| formula | case | method | remark | result |
|---|---|---|---|---|
| the aqueous cleavage of the Si-H bond of Si(OSiH3)2(SiH3)-H (a cluster model of silicon's native oxide) by OH⁻ with N(CH3)4⁺ | 3 further explicit waters, etchant at 1 mol/L, its parts already together, an alternative to the lowest path found, associative path | r2SCAN-D4/SMD//B3LYP-D4 | this method missed its lab check | ΔG‡(25 °C, largest rise from reactants or any earlier minimum) 30.5 kJ mol⁻¹ |
| single W adatom on the Ru_0.75Au_0.25 top layer of Ru(0001) | - | transition-state theory on RPBE with r2SCAN+rVV10's prefactor | not checked against measurements; the added element's arrangement is assumed | hopping rate per path in the easiest direction at 25 °C 1.2e-22 s⁻¹; hopping rate per path in the easiest direction at 100 °C 9.4e-16 s⁻¹; hopping rate per path in the easiest direction at 250 °C 6.7e-08 s⁻¹; hopping rate per path in the easiest direction at 400 °C 0.0015 s⁻¹ |
| normal-density amorphous SiO2 generated by bond switching | reaction Si-O + HCl → Si-Cl + H-O of one molecule with one Si-O bond, attack at the Si of one SiO4 unit, 1.61 Å bond taken as typical, leaving O shared by 2 Si with a bridging angle of 146° | r2SCAN on r2SCAN+rVV10 geometries | barely checked against measurements; the glass is a bond-switching model; probably about 0.2 eV too low, to judge by coupled cluster on molecules; the attacked bond doesn't fully break | ΔE‡ (relative to the separated gas molecule and glass) 2.08 eV; ΔE‡ relative to the molecule's lowest minimum beside the bond 1.11 eV |
| m-HfO2 | Lu_{Hf}–V_{O}, O site, CN = 3 (Hf), d_avg = 2.08 Å, M = 0 μB (q = +1), 1 μB (q = 0), metastable at q = 0 | HSE | - | configuration-coordinate difference ΔQ between the q = +1 and q = 0 equilibrium geometries 3.68 amu^½ Å; maximum displacement of any atom between the q = +1 and q = 0 geometries 0.27 Å |
| the aqueous cleavage of the Si-Br bond of Si(SiH3)3-Br (a cluster model of silicon after a halogen's etch) by F⁻ | 6 further explicit waters, etchant at 1 mol/L, associative path | ωB97M-V/SMD//B3LYP-D4 | this method missed its lab check | electronic energy of the entrance-channel complex relative to the separated-reactant asymptote -43.5 kJ mol⁻¹; E_elec rel. to isolated reactants (INT, adduct) -95.0 kJ mol⁻¹; electronic energy of the product complex relative to the isolated reactants -104.7 kJ mol⁻¹ |
| the reaction SiH2I2* → SiHI2* + H* on Co/Si-terminated CoSi(100) precovered with 2.6 acac per nm² | 1.56 nm² cell, acac: acetylacetonate | RPBE//rev-vdW-DF2 | it may split as it lands; the reactant is unbound in this method, so this means little | forward barrier E_a,fwd, referenced to the adsorbed reactant 0.17 eV |
| gaseous YH(vinyl)2 | name: hydridodivinylyttrium | binary-encounter-Bethe (BEB) theory on G0W0 levels//ωB97X-D3(BJ) | not checked against measurements | k_ion (Maxwellian electrons, k_BT = 2 eV) 8.4e-16 m³/s; k_ion (Maxwellian electrons, k_BT = 3 eV) 5.6e-15 m³/s; k_ion (Maxwellian electrons, k_BT = 5 eV) 3e-14 m³/s; k_ion (Maxwellian electrons, k_BT = 10 eV) 1.3e-13 m³/s |
| the reaction N2H4* → NH2NH* + H* on Mo(110) precovered with 1.7 C6H6 per nm² | 1.75 nm² cell | optB88-vdW//rev-vdW-DF2 | the same calculation in rev-vdW-DF2 missed its lab check on clean surfaces' barriers; any barrier to entering the layer is left out | TS energy vs. gas-phase reactant -0.83 eV |